Relaxed structures from a DFT study of these cases:
- W on Ga's site with added H near the interface of amorphous SiO2 on amorphous InGaZnO4
- W on Ga's site near the interface of amorphous SiO2 on amorphous InGaZnO4

They can include metastable forms and reference structures, such as a clean host or a free molecule. Learned potentials proposed many of the starting structures, and made any amorphous part.

A periodic cell (Ga19HIn20O150Si35WZn20, charge +1, net moment 1 μB), relaxed in r2SCAN:
246
Lattice="11 0 0 0 11 0 0 0 26.3236" pbc="T T T"
O 4.736 10.3 0.049
Si 9.315 10.098 0.11
O 7.623 9.995 0.165
O 6.725 1.921 0.414
O 9.775 0.56 0.474
Zn 0.454 5.796 0.546
O 1.528 7.498 0.489
Zn 8.837 2.154 0.593
O 4.636 3.774 0.568
Ga 6.271 0.181 0.683
O 2.14 2.526 0.68
O 2.078 10.445 0.762
In 5.397 5.819 0.911
O 9.549 6.021 0.979
O 6.639 7.486 1.148
O 9.985 9.038 1.168
Zn 2.989 3.897 1.921
In 8.63 7.564 1.887
Ga 0.885 8.73 1.867
In 1.858 1.024 2.131
O 9.035 3.264 2.152
O 1.065 4.761 2.17
O 6.026 10.822 2.443
Zn 4.573 9.41 2.592
O 4.271 5.445 2.655
Ga 10.678 3.649 2.821
O 2.665 8.477 2.789
O 5.982 2.902 3.132
O 10.938 7.487 3.074
O 0.694 10.27 3.091
O 0.454 2.062 3.307
O 3.479 10.948 3.257
O 3.131 2.545 3.362
Zn 7.834 2.534 3.431
O 8.159 8.577 3.649
Zn 3.635 7.031 3.704
Ga 5.52 4.559 3.759
Zn 7.383 10.317 3.776
In 4.99 1.25 3.916
O 6.982 5.685 3.864
Zn 0.807 5.926 3.869
Ga 2.22 9.874 4.097
O 8.541 0.854 4.159
O 5.102 8.279 4.165
O 10.33 4.576 4.449
In 10.618 0.615 4.581
Zn 6.806 7.466 4.78
In 9.959 8.197 4.775
O 2.405 6.185 4.941
Ga 2.482 2.23 5.075
O 6.152 10.954 5.192
O 1.722 0.559 5.319
In 8.387 4.997 5.301
O 4.737 4.641 5.436
O 7.292 3.206 5.52
O 2.608 9.034 5.655
O 4.2 1.952 5.823
O 8.578 7 5.843
Zn 5.014 9.407 5.843
O 10.536 9.874 5.755
O 1.773 3.608 6.095
O 0.199 7.023 6.107
Zn 10.813 3.657 6.247
In 7.901 1.23 6.255
O 10.095 1.849 6.254
Ga 3.089 4.926 6.256
Ga 1.932 7.522 6.454
Ga 5.619 3.509 6.644
O 6.149 7.972 6.79
O 9.402 4.792 7.242
In 1.897 10.482 7.183
O 6.097 1.825 7.442
O 3.171 6.414 7.393
O 8.044 10.485 7.447
Ga 4.412 1.015 7.539
Ga 9.994 6.629 7.478
O 4.215 10.173 7.465
O 6.465 4.925 7.642
Zn 9.925 9.858 7.599
Zn 5.228 6.588 7.846
Ga 7.461 8.746 7.827
O 3.894 3.877 7.902
O 2.643 1.265 8.062
O 1.611 8.586 8.144
Zn 10.343 1.666 8.278
O 8.464 2.254 8.329
O 9.185 8.117 8.274
Ga 7.923 4.065 8.497
O 0.24 10.955 8.455
Ga 2.39 2.966 8.606
O 0.365 6.102 8.739
O 0.553 3.217 8.774
Ga 6.787 1.424 9.17
In 2.238 6.944 9.37
O 4.38 7.644 9.416
O 4.955 0.805 9.496
O 6.803 8.967 9.551
In 4.751 9.69 9.576
Ga 10.755 4.644 9.656
O 6.606 3.218 9.826
Zn 4.855 4.09 9.841
O 8.911 4.851 9.881
Zn 0.933 9.647 9.946
O 3.168 2.958 10.358
O 7.665 0.623 10.56
O 3.416 5.555 10.585
O 6.226 5.757 10.708
In 8.363 9.633 10.745
O 2.801 10.058 10.687
O 10.34 10.229 10.934
Ga 4.787 6.76 11.035
In 3.317 1.02 11.137
O 1.317 7.924 11.065
Ga 7.954 5.712 11.279
O 0.434 4.896 11.359
O 9.814 2.348 11.453
In 7.763 2.514 11.521
Zn 2.297 4.241 11.559
O 8.91 7.221 11.705
O 5.2 10.246 11.719
Ga 10.689 0.793 11.871
O 1.387 1.452 12.063
In 0.079 6.848 12.364
O 4.562 7.916 12.409
O 5.959 2.465 12.518
Zn 10.275 3.848 12.646
O 8.068 4.365 12.568
In 2.585 8.743 12.67
O 7.656 9.62 12.741
O 3.75 1.219 13.221
W 5.678 9.43 13.207
H 4.31 5.637 13.359
O 10.042 0.077 13.521
O 2.39 4.113 13.488
O 2.043 6.772 13.464
Zn 8.505 7.984 13.502
Si 5.252 1.602 13.707
O 10.245 5.524 13.742
O 10.381 8.388 13.724
O 1.434 10.023 13.817
O 6.138 0.213 13.949
Zn 8.108 0.22 13.913
In 1.917 2.073 14.035
Si 2.992 5.552 14.018
O 10.886 2.788 14.209
Si 10.894 9.839 14.223
O 8.29 2.121 14.276
In 6.851 3.783 14.295
O 6.687 8.085 14.451
O 4.155 9.345 14.489
O 5.336 2.551 14.976
O 6.229 5.522 15.031
Si 9.6 2.588 15.143
Si 9.745 5.537 15.26
O 8.589 6.689 15.411
Si 6.935 6.849 15.507
O 9.035 4.085 15.607
O 3.226 5.625 15.613
O 10.42 10.018 15.783
O 2.15 2.086 16.013
Si 4.099 9.752 16.093
O 10.998 5.738 16.223
O 9.904 1.576 16.354
O 5.433 10.598 16.399
O 2.788 10.586 16.493
O 7.979 10.859 16.513
Si 9.595 0.023 16.746
O 6.539 7.269 17.001
O 4.179 8.441 17.01
O 4.425 3.796 17.138
Si 3.496 5.101 17.12
Si 2.505 1.053 17.17
Si 6.581 0.235 17.311
O 6.365 1.835 17.455
Si 0.538 5.538 17.723
O 2.013 4.873 17.759
Si 5.18 7.498 17.86
O 3.828 1.447 18.038
Si 4.996 2.561 17.991
O 4.321 6.152 18.047
O 1.304 0.96 18.245
O 0.588 7.04 18.326
O 9.988 10.753 18.274
O 10.488 4.61 18.535
O 6.568 10.584 18.79
Si 10.973 0.748 19.111
O 10.097 2.095 19.312
O 5.724 8.13 19.256
O 5.391 3.107 19.467
O 2.631 8.182 19.617
Si 10.308 3.612 19.796
Si 1.191 7.448 19.755
Si 5.902 9.624 19.903
O 4.383 10.013 20.336
O 3.127 4.03 20.418
O 0.353 0.111 20.532
O 0.205 8.47 20.526
O 1.394 6.095 20.603
O 0.643 3.592 20.687
Si 4.703 3.871 20.696
O 9.066 4.12 20.72
O 5.271 5.379 20.887
Si 3.372 8.88 20.887
Si 1.794 4.619 21.09
O 6.751 9.722 21.265
Si 0.659 9.78 21.38
O 4.094 7.7 21.749
O 2.23 9.624 21.756
O 4.924 3.025 22.054
Si 5.039 6.434 22.09
Si 8.797 3.97 22.306
O 6.511 6.974 22.432
O 7.504 3.056 22.567
O 1.949 4.725 22.686
O 6.072 0.826 22.822
O 10.855 9.854 22.756
Si 6.762 10.36 22.774
O 8.935 8.05 22.858
Si 6.079 2.42 23.001
O 10.142 3.408 22.996
O 8.55 5.415 23.066
O 8.34 10.614 23.099
Si 7.879 6.903 23.243
O 4.395 5.598 23.351
Si 9.452 9.495 23.421
O 6.085 9.384 23.846
Si 2.943 5.069 23.893
O 5.737 2.837 24.532
Si 10.571 3.424 24.562
O 2.362 6.343 24.726
O 0.748 2.34 24.773
O 2.988 3.699 24.771
O 7.598 6.954 24.849
O 2.829 9.087 25.043
O 9.707 9.448 25.005
O 3.002 0.928 25.092
O 10.909 4.915 25.155
O 9.14 3.156 25.321
Si 2.252 2.372 25.389
In 8.707 5.257 25.616
In 6.187 8.462 25.637
Si 2.743 7.585 25.694
Si 3.141 10.479 25.86
Si 5.934 3.223 26.086
O 4.295 7.304 26.193
O 6.859 4.569 26.271

A periodic cell (Ga19HIn20O150Si35WZn20), relaxed in r2SCAN:
246
Lattice="11 0 0 0 11 0 0 0 26.3236" pbc="T T T"
Si 9.313 10.098 0.109
O 7.622 9.995 0.17
O 6.719 1.914 0.379
O 9.77 0.567 0.452
O 4.638 3.768 0.544
O 1.536 7.497 0.503
Zn 8.835 2.163 0.585
Zn 0.445 5.795 0.575
Ga 6.268 0.179 0.707
O 2.147 2.529 0.7
O 2.123 10.465 0.782
In 5.396 5.815 0.913
O 9.541 6.03 0.988
O 6.654 7.473 1.12
O 9.989 9.039 1.165
In 8.629 7.572 1.907
Ga 0.888 8.713 1.906
Zn 2.976 3.9 1.955
In 1.867 1.017 2.166
O 9.025 3.248 2.163
O 1.04 4.746 2.186
O 6.013 10.795 2.461
O 4.276 5.42 2.651
Zn 4.574 9.395 2.695
O 2.668 8.466 2.826
Ga 10.666 3.624 2.853
O 5.97 2.859 3.132
O 10.918 7.478 3.085
O 0.702 10.264 3.1
O 0.435 2.031 3.322
O 3.468 10.938 3.317
O 3.111 2.549 3.406
Zn 7.828 2.505 3.446
Zn 3.626 7 3.73
O 8.14 8.574 3.661
Ga 5.529 4.526 3.762
Zn 7.362 10.305 3.844
O 6.992 5.642 3.872
Zn 0.761 5.91 3.912
In 4.99 1.226 3.971
O 8.526 0.84 4.196
O 5.106 8.221 4.226
Ga 2.196 9.862 4.152
O 10.334 4.523 4.496
In 10.603 0.611 4.63
In 9.924 8.187 4.796
O 2.393 6.131 4.919
Zn 6.801 7.412 4.853
Ga 2.499 2.217 5.127
O 6.107 10.908 5.237
O 1.712 0.561 5.373
O 4.742 4.598 5.428
In 8.377 4.956 5.354
O 7.265 3.173 5.533
O 2.598 8.998 5.691
O 10.642 9.83 5.743
O 8.548 6.967 5.819
O 4.199 1.903 5.871
Zn 5.014 9.316 5.929
O 0.159 6.972 6.084
O 1.825 3.56 6.248
In 7.884 1.261 6.321
O 10.077 1.841 6.302
Zn 10.825 3.641 6.342
Ga 3.128 4.975 6.27
Ga 1.857 7.512 6.496
Ga 5.621 3.531 6.703
O 6.182 7.939 6.917
In 1.909 10.469 7.236
O 9.409 4.78 7.279
O 8.159 10.45 7.265
O 2.98 6.382 7.431
O 6.093 1.848 7.548
Ga 9.998 6.607 7.511
O 4.184 10.159 7.494
Ga 4.446 0.99 7.588
O 6.575 4.922 7.631
Zn 9.982 9.835 7.582
Ga 7.51 8.829 7.846
O 3.955 3.874 7.864
O 2.674 1.239 8.165
O 9.203 8.109 8.238
O 1.522 8.597 8.175
Zn 10.29 1.631 8.346
O 8.431 2.222 8.421
Ga 2.328 3.014 8.399
Zn 5.707 6.607 8.37
O 0.246 10.96 8.502
Ga 7.936 4.043 8.594
O 0.494 3.231 8.687
O 0.351 6.144 8.789
Ga 6.737 1.52 9.369
In 2.3 6.953 9.394
O 4.366 7.593 9.499
O 6.774 9.213 9.484
O 4.968 0.751 9.583
In 4.718 9.613 9.559
Ga 10.774 4.649 9.658
Zn 4.767 4.033 9.778
O 6.57 3.34 9.896
O 8.945 4.838 9.945
Zn 0.552 9.443 9.906
O 3.045 2.987 10.205
O 6.39 6.181 10.413
O 3.516 5.501 10.54
O 7.587 0.784 10.813
O 2.995 10.017 10.777
O 10.016 10.219 10.816
In 3.086 1.05 10.86
O 1.349 8.017 11.051
In 7.927 9.715 11.181
O 0.59 4.894 11.295
Ga 7.974 5.791 11.271
Ga 4.831 6.641 11.284
O 9.776 2.451 11.444
Zn 2.437 4.215 11.56
Ga 10.459 0.755 11.744
In 7.747 2.638 11.823
O 9.126 7.124 11.768
O 1.213 1.348 11.89
O 4.779 8.328 12.169
O 5.69 2.485 12.31
In 0.234 6.809 12.34
Zn 10.72 3.72 12.606
O 7.592 4.583 12.617
H 6.922 7.777 12.663
In 2.709 8.971 12.675
O 3.633 0.989 12.949
O 4.612 5.608 13.031
O 2.28 6.89 13.324
O 6.065 0.042 13.392
Si 5.137 1.411 13.426
O 9.903 10.961 13.412
O 2.449 4.177 13.459
Zn 8.728 7.827 13.544
W 6.058 8.972 13.515
O 10.366 5.398 13.657
O 10.61 8.343 13.735
O 1.413 10.248 13.845
In 1.822 1.555 13.945
In 5.915 4.08 13.9
Si 3.155 5.601 13.852
O 8.276 2.099 14.108
O 10.937 2.584 14.138
Zn 7.963 0.232 14.201
Si 10.864 9.868 14.185
O 7.707 9.308 14.332
O 4.199 9.33 14.426
O 6.059 7.445 14.679
O 5.184 2.289 14.756
Si 9.572 2.535 15.014
Si 9.775 5.446 15.147
O 8.53 6.561 15.164
O 3.466 5.686 15.447
O 9.23 4.006 15.599
O 6.441 4.985 15.615
Si 6.925 6.48 15.661
O 10.408 10.019 15.752
O 2.161 1.873 15.89
Si 4.199 9.7 16.037
O 10.919 5.907 16.169
O 5.494 10.66 16.206
O 9.873 1.549 16.262
O 2.86 10.433 16.537
O 7.975 10.903 16.529
Si 9.598 0.027 16.72
O 4.311 3.74 17.025
Si 3.554 5.15 16.976
O 4.457 8.445 16.997
Si 2.537 0.937 17.116
O 6.772 7.107 17.147
Si 6.549 0.266 17.258
O 6.336 1.858 17.407
O 2.033 5.023 17.545
Si 0.533 5.622 17.623
Si 4.954 2.571 17.91
Si 5.353 7.432 17.876
O 3.837 1.403 17.984
O 4.408 6.124 17.966
O 1.338 0.882 18.203
O 9.992 10.757 18.249
O 0.564 7.088 18.31
O 10.573 4.63 18.479
O 6.476 10.561 18.709
Si 0 0.742 19.068
O 10.16 2.115 19.233
O 5.79 8.084 19.304
O 5.338 3.16 19.376
O 2.62 8.164 19.607
Si 10.357 3.63 19.731
Si 1.165 7.461 19.742
Si 5.901 9.612 19.88
O 4.381 9.981 20.318
O 3.126 4.096 20.401
O 0.351 0.131 20.513
O 0.192 8.494 20.515
Si 4.703 3.899 20.643
O 1.341 6.109 20.597
O 0.664 3.59 20.667
O 9.108 4.116 20.665
O 5.294 5.395 20.864
Si 3.361 8.864 20.873
Si 1.783 4.645 21.084
O 6.766 9.781 21.227
Si 0.656 9.801 21.366
O 4.072 7.687 21.746
O 2.228 9.631 21.734
O 4.948 3.029 21.985
Si 5.04 6.435 22.076
Si 8.821 3.989 22.253
O 6.503 6.997 22.422
O 7.523 3.076 22.514
O 1.942 4.745 22.68
O 10.861 9.876 22.748
O 6.084 0.85 22.813
O 8.931 8.076 22.833
Si 6.776 10.386 22.752
Si 6.096 2.448 22.961
O 10.15 3.434 22.984
O 8.562 5.443 22.985
O 8.354 10.642 23.076
Si 7.885 6.916 23.211
O 4.395 5.587 23.33
Si 9.454 9.514 23.409
O 6.116 9.391 23.819
Si 2.939 5.083 23.889
O 5.755 2.882 24.488
Si 10.566 3.45 24.556
O 2.37 6.364 24.716
O 0.74 2.368 24.788
O 2.976 3.715 24.771
O 7.609 6.951 24.818
O 9.696 9.454 24.995
O 2.993 0.946 25.089
O 2.825 9.101 25.053
O 10.9 4.942 25.153
O 9.134 3.175 25.311
Si 2.247 2.387 25.405
In 8.703 5.277 25.624
In 6.193 8.475 25.624
Si 2.746 7.597 25.702
Si 3.157 10.497 25.861
Si 5.936 3.226 26.06
O 4.3 7.31 26.187
O 6.863 4.569 26.267
O 4.763 10.32 26.318

A periodic cell (Ga19HIn20O150Si35WZn20), relaxed in r2SCAN:
246
Lattice="11 0 0 0 11 0 0 0 26.3236" pbc="T T T"
Si 9.327 10.104 0.125
O 7.638 10.018 0.169
O 6.745 1.93 0.379
O 9.804 0.563 0.489
O 4.654 3.768 0.547
O 1.529 7.507 0.486
Zn 8.854 2.156 0.576
Zn 0.463 5.792 0.569
Ga 6.27 0.197 0.685
O 2.139 2.541 0.684
O 2.151 10.485 0.764
In 5.393 5.826 0.912
O 9.562 6.011 0.998
O 6.665 7.472 1.11
O 9.981 9.022 1.167
Zn 2.965 3.909 1.94
In 8.63 7.546 1.919
Ga 0.853 8.695 1.908
In 1.841 1.022 2.139
O 9.024 3.255 2.146
O 1.038 4.755 2.192
O 5.968 10.812 2.429
O 4.238 5.436 2.638
Zn 4.525 9.407 2.647
Ga 10.656 3.637 2.848
O 2.617 8.467 2.819
O 5.946 2.883 3.114
O 10.888 7.471 3.096
O 0.663 10.271 3.08
O 0.444 2.055 3.342
O 3.433 10.94 3.311
O 3.095 2.549 3.379
Zn 7.8 2.522 3.408
Ga 5.495 4.544 3.744
Zn 3.59 7.009 3.716
O 8.119 8.575 3.659
Zn 7.334 10.309 3.77
In 4.947 1.252 3.939
O 6.954 5.668 3.852
Zn 0.74 5.908 3.917
O 8.497 0.844 4.139
Ga 2.158 9.871 4.136
O 5.062 8.25 4.186
O 10.306 4.529 4.495
In 10.561 0.608 4.594
Zn 6.772 7.443 4.809
In 9.903 8.184 4.807
O 2.364 6.146 4.945
Ga 2.413 2.213 5.076
O 6.105 10.944 5.189
In 8.346 4.968 5.317
O 1.65 0.548 5.361
O 4.694 4.594 5.41
O 7.234 3.185 5.522
O 2.519 9.007 5.683
O 4.11 1.898 5.842
O 8.525 6.971 5.837
O 10.529 9.857 5.765
Zn 4.994 9.38 5.861
O 0.149 6.972 6.109
In 7.823 1.22 6.248
O 1.749 3.556 6.212
O 10.012 1.81 6.293
Zn 10.75 3.617 6.335
Ga 3.071 4.929 6.255
Ga 1.867 7.494 6.488
Ga 5.58 3.507 6.659
O 6.119 7.969 6.831
In 1.804 10.451 7.225
O 9.334 4.786 7.29
O 3.119 6.407 7.409
O 7.98 10.48 7.405
Ga 4.349 0.982 7.541
O 6.022 1.812 7.453
Ga 9.953 6.61 7.5
O 4.13 10.142 7.45
O 6.434 4.931 7.628
Zn 9.828 9.885 7.574
O 3.868 3.861 7.857
Zn 5.243 6.577 7.932
Ga 7.433 8.754 7.88
O 2.587 1.208 8.175
O 1.517 8.559 8.188
Zn 10.219 1.618 8.34
O 9.163 8.109 8.257
O 8.368 2.245 8.392
Ga 2.268 2.989 8.422
Ga 7.854 4.079 8.543
O 0.15 10.917 8.525
O 0.432 3.206 8.69
O 0.326 6.109 8.785
Ga 6.702 1.419 9.198
In 2.256 6.936 9.413
O 4.908 0.737 9.509
O 4.366 7.548 9.48
O 6.718 9.06 9.54
In 4.697 9.6 9.498
Ga 10.711 4.625 9.657
O 6.477 3.251 9.815
Zn 4.716 4.07 9.784
Zn 0.409 9.36 9.869
O 8.874 4.759 9.969
O 3.004 2.983 10.223
O 3.442 5.518 10.622
O 7.486 0.678 10.677
O 6.356 5.912 10.684
In 3.059 1.021 10.847
O 3.102 9.986 10.854
O 9.984 10.149 10.925
O 1.312 8.015 11.061
Ga 4.826 6.683 11.19
In 7.88 9.654 11.196
O 0.445 4.839 11.344
Ga 7.994 5.7 11.39
O 9.719 2.318 11.463
In 7.689 2.608 11.486
Zn 2.284 4.196 11.542
Ga 10.491 0.691 11.816
O 9.096 7.074 11.848
O 1.225 1.331 11.929
O 4.863 8.275 12.218
In 0.227 6.798 12.371
O 5.883 2.578 12.518
Zn 10.28 3.786 12.632
O 8.037 4.347 12.703
In 2.689 8.937 12.687
O 3.674 1.153 12.932
O 4.614 5.674 13.149
O 6.101 0.082 13.368
O 2.243 6.818 13.354
Si 5.17 1.453 13.47
O 2.508 4.105 13.46
W 6.061 9.084 13.509
O 9.909 10.976 13.518
Zn 8.736 7.902 13.551
H 5.252 6.247 13.67
O 10.476 5.421 13.765
O 10.608 8.357 13.774
In 1.884 1.852 13.914
Si 3.115 5.548 13.915
O 1.446 10.23 13.853
O 10.895 2.64 14.135
Si 10.918 9.871 14.242
Zn 8.026 0.214 14.275
In 6.689 3.581 14.323
O 6.305 7.219 14.264
O 7.657 9.286 14.423
O 4.25 9.381 14.437
O 8.273 2.098 14.485
O 5.268 2.141 14.904
Si 9.687 2.558 15.193
Si 9.89 5.495 15.241
O 8.639 6.588 15.241
O 3.426 5.686 15.498
Si 7.009 6.516 15.568
O 9.315 4.055 15.722
O 6.507 5.024 15.673
O 10.476 10.011 15.819
O 2.174 2.012 15.901
Si 4.219 9.778 16.043
O 0.051 5.938 16.239
O 5.582 10.626 16.28
O 10.062 1.556 16.396
O 2.897 10.565 16.477
O 8.073 10.954 16.592
Si 9.701 0.027 16.801
O 6.705 7.324 16.927
O 4.394 3.777 17.043
Si 3.604 5.167 17.024
O 4.341 8.483 16.984
Si 2.566 1.045 17.099
Si 6.629 0.298 17.299
O 6.401 1.894 17.423
O 2.114 5.043 17.666
Si 0.613 5.646 17.71
Si 5.347 7.524 17.805
Si 5.013 2.599 17.934
O 3.879 1.453 17.981
O 4.501 6.162 17.95
O 1.387 0.951 18.206
O 10.085 10.742 18.33
O 0.607 7.117 18.379
O 10.625 4.641 18.513
O 6.554 10.644 18.77
Si 0.082 0.77 19.115
O 5.856 8.149 19.217
O 10.204 2.122 19.281
O 5.393 3.179 19.401
O 2.675 8.186 19.651
Si 10.398 3.641 19.766
Si 1.217 7.496 19.805
Si 5.965 9.64 19.886
O 4.445 9.995 20.333
O 3.17 4.127 20.395
O 0.482 0.177 20.552
O 1.385 6.135 20.646
O 0.257 8.54 20.572
O 0.71 3.61 20.692
Si 4.742 3.917 20.664
O 9.137 4.134 20.672
O 5.345 5.405 20.892
Si 3.429 8.885 20.911
Si 1.834 4.662 21.102
O 6.829 9.758 21.235
Si 0.739 9.844 21.419
O 4.147 7.704 21.765
O 2.308 9.651 21.789
O 4.959 3.032 21.998
Si 5.102 6.445 22.107
Si 8.843 4.009 22.262
O 6.566 7.009 22.433
O 7.532 3.115 22.516
O 2.004 4.74 22.692
O 6.131 0.856 22.781
O 8.996 8.102 22.838
O 10.921 9.928 22.784
Si 6.829 10.393 22.751
Si 6.119 2.452 22.963
O 10.168 3.432 22.978
O 8.617 5.466 22.989
O 8.405 10.665 23.07
Si 7.95 6.942 23.224
O 4.447 5.604 23.358
Si 9.506 9.543 23.422
O 6.168 9.404 23.818
Si 2.984 5.097 23.907
O 5.767 2.861 24.491
Si 10.588 3.454 24.549
O 2.394 6.381 24.707
O 0.768 2.374 24.759
O 3.009 3.73 24.784
O 7.669 6.978 24.827
O 2.827 9.114 25.037
O 9.726 9.481 25.007
O 3.014 0.963 25.067
O 10.921 4.944 25.145
O 9.159 3.171 25.305
Si 2.266 2.399 25.393
In 8.722 5.274 25.633
In 6.216 8.485 25.626
Si 2.75 7.617 25.7
Si 3.172 10.513 25.838
Si 5.95 3.234 26.057
O 6.864 4.588 26.234
O 4.302 7.335 26.195
O 4.782 10.332 26.274

A periodic cell (Ga19HIn20O150Si35WZn20, charge +1, net moment 1 μB), relaxed in r2SCAN:
246
Lattice="11 0 0 0 11 0 0 0 26.3236" pbc="T T T"
Si 9.319 10.102 0.106
O 4.744 10.303 0.069
O 7.626 9.988 0.17
O 6.725 1.913 0.399
O 9.766 0.568 0.47
O 1.548 7.489 0.503
Zn 8.843 2.17 0.6
O 4.645 3.767 0.559
Zn 0.457 5.793 0.566
Ga 6.281 0.177 0.712
O 2.155 2.526 0.713
O 2.086 10.441 0.797
In 5.411 5.813 0.911
O 9.553 6.031 0.989
O 6.652 7.483 1.146
O 10.001 9.046 1.164
In 8.642 7.578 1.902
Ga 0.911 8.742 1.876
Zn 3.013 3.894 1.954
In 1.885 1.025 2.175
O 9.057 3.255 2.179
O 1.073 4.757 2.188
O 6.058 10.81 2.478
Zn 4.611 9.402 2.646
O 4.321 5.423 2.671
O 2.703 8.473 2.806
Ga 10.697 3.643 2.859
O 10.958 7.501 3.085
O 0.723 10.268 3.128
O 6.016 2.87 3.165
O 0.471 2.054 3.338
O 3.505 10.95 3.3
O 3.155 2.56 3.423
Zn 7.87 2.511 3.464
Zn 3.663 7.01 3.712
O 8.168 8.558 3.683
Ga 5.571 4.537 3.783
Zn 7.407 10.305 3.839
O 7.037 5.653 3.922
Zn 0.816 5.934 3.878
In 5.032 1.227 3.978
Ga 2.247 9.854 4.12
O 8.561 0.845 4.223
O 5.132 8.245 4.206
O 10.37 4.56 4.503
In 10.646 0.627 4.638
Zn 6.824 7.421 4.847
In 9.973 8.203 4.794
O 2.428 6.158 4.928
Ga 2.551 2.234 5.14
O 6.165 10.911 5.255
O 1.751 0.583 5.379
In 8.416 4.971 5.395
O 4.791 4.61 5.455
O 7.309 3.184 5.579
O 2.631 9.027 5.684
O 10.565 9.872 5.783
O 4.252 1.909 5.893
O 8.606 6.993 5.892
Zn 5.026 9.331 5.897
O 0.203 7.027 6.112
In 7.931 1.252 6.329
O 10.123 1.878 6.3
O 1.882 3.576 6.274
Zn 10.879 3.677 6.31
Ga 3.173 4.994 6.27
Ga 1.916 7.531 6.489
Ga 5.664 3.528 6.729
O 6.18 7.922 6.884
In 1.965 10.505 7.217
O 9.468 4.787 7.316
O 3.044 6.403 7.434
Ga 10.002 6.654 7.503
O 4.237 10.158 7.495
O 8.124 10.514 7.472
Ga 4.51 0.984 7.604
O 6.15 1.836 7.58
Zn 10.001 9.879 7.647
O 6.605 4.913 7.693
Ga 7.515 8.797 7.794
O 4.027 3.907 7.906
O 2.752 1.258 8.208
O 1.611 8.633 8.181
Zn 10.388 1.688 8.322
Zn 5.642 6.593 8.342
O 9.213 8.152 8.305
O 8.513 2.212 8.443
Ga 2.414 3.044 8.433
O 0.316 0.004 8.481
Ga 7.971 4.015 8.63
O 0.579 3.269 8.748
O 0.349 6.196 8.797
Ga 6.865 1.397 9.354
In 2.286 6.952 9.382
O 4.363 7.591 9.53
O 6.797 8.982 9.501
O 5.055 0.675 9.623
Ga 10.764 4.693 9.631
In 4.742 9.591 9.562
Zn 4.882 4.056 9.836
O 6.662 3.219 9.93
Zn 0.9 9.591 9.928
O 8.933 4.926 9.958
O 3.159 3.004 10.24
O 6.211 5.965 10.463
O 3.389 5.533 10.569
O 2.886 10.04 10.7
O 7.684 0.564 10.801
In 8.319 9.482 10.814
O 10.263 10.194 10.831
In 3.123 1.063 10.863
O 1.374 7.987 11.097
O 0.514 4.912 11.318
Ga 7.865 5.793 11.271
Ga 4.714 6.622 11.325
O 9.734 2.427 11.399
Zn 2.352 4.189 11.527
O 8.777 7.366 11.729
Ga 10.517 0.789 11.764
In 7.721 2.532 11.807
O 1.237 1.469 11.884
H 6.732 9.176 12.048
O 4.646 8.305 12.224
O 5.693 2.452 12.308
In 0.276 6.802 12.383
Zn 10.533 3.766 12.567
O 7.631 4.54 12.605
In 2.625 8.95 12.692
O 3.602 0.994 12.961
O 4.548 5.521 13.035
O 5.997 0.048 13.428
Si 5.096 1.428 13.443
O 2.225 6.792 13.379
O 9.867 10.956 13.363
O 2.397 4.077 13.459
O 10.217 5.473 13.617
Zn 8.724 7.783 13.646
W 5.901 9.031 13.575
O 10.582 8.343 13.69
O 1.381 10.247 13.787
In 1.867 1.854 13.921
In 5.95 4.078 13.894
Si 3.112 5.509 13.878
O 8.217 2.078 14.085
O 10.858 2.634 14.092
Si 10.847 9.879 14.141
Zn 7.945 0.2 14.16
O 7.657 9.29 14.193
O 6.204 7.324 14.398
O 4.094 9.26 14.496
O 5.117 2.339 14.749
Si 9.511 2.53 14.99
Si 9.749 5.433 15.165
O 8.547 6.583 15.274
O 3.443 5.598 15.46
O 9.157 4.001 15.569
O 6.432 4.995 15.62
Si 6.905 6.49 15.622
O 10.36 10.007 15.7
O 2.124 1.962 15.899
O 10.969 5.798 16.131
Si 4.088 9.71 16.091
O 9.827 1.535 16.221
O 5.44 10.6 16.219
O 2.765 10.495 16.522
O 7.935 10.866 16.488
Si 9.559 0.01 16.684
Si 3.546 5.096 17.002
O 6.641 7.245 17.017
Si 2.474 1.001 17.115
O 4.336 3.712 17.051
O 4.289 8.453 17.058
Si 6.52 0.217 17.252
O 6.304 1.807 17.401
O 2.032 4.958 17.578
Si 0.531 5.556 17.623
Si 4.942 2.531 17.941
Si 5.266 7.452 17.867
O 3.792 1.394 17.992
O 4.398 6.1 17.959
O 1.266 0.96 18.185
O 9.962 10.748 18.209
O 0.547 7.034 18.284
O 10.548 4.579 18.466
O 6.466 10.52 18.703
Si 10.944 0.738 19.058
O 10.076 2.089 19.263
O 5.768 8.058 19.289
O 5.335 3.106 19.406
O 2.597 8.111 19.596
Si 10.328 3.603 19.743
Si 1.138 7.414 19.725
Si 5.876 9.584 19.882
O 4.349 9.948 20.291
O 3.119 4.068 20.406
O 0.325 0.088 20.474
O 0.164 8.453 20.487
O 1.305 6.061 20.58
O 0.654 3.544 20.652
Si 4.695 3.872 20.66
O 9.103 4.129 20.686
O 5.289 5.37 20.861
Si 3.335 8.827 20.857
Si 1.766 4.606 21.081
O 6.727 9.758 21.235
Si 0.626 9.764 21.336
O 4.063 7.663 21.733
O 2.197 9.593 21.71
O 4.936 3.018 22.011
Si 5.031 6.412 22.071
Si 8.814 3.977 22.273
O 6.491 6.976 22.428
O 7.519 3.056 22.522
O 1.927 4.72 22.678
O 10.835 9.854 22.719
O 6.068 0.837 22.823
O 8.916 8.056 22.848
Si 6.75 10.37 22.759
Si 6.091 2.434 22.976
O 10.149 3.421 22.993
O 8.548 5.422 23.024
O 8.33 10.619 23.075
Si 7.868 6.899 23.226
O 4.383 5.567 23.323
Si 9.44 9.501 23.406
O 6.085 9.385 23.834
Si 2.929 5.063 23.884
O 5.758 2.87 24.505
Si 10.568 3.436 24.565
O 2.369 6.349 24.713
O 0.74 2.35 24.804
O 2.974 3.7 24.775
O 7.593 6.943 24.835
O 9.703 9.464 24.991
O 2.994 0.928 25.122
O 2.834 9.09 25.066
O 10.907 4.928 25.16
O 9.136 3.169 25.32
Si 2.247 2.375 25.416
In 8.712 5.272 25.624
In 6.194 8.466 25.632
Si 2.754 7.579 25.698
Si 3.146 10.479 25.889
Si 5.943 3.221 26.072
O 4.309 7.293 26.183
O 6.873 4.562 26.283
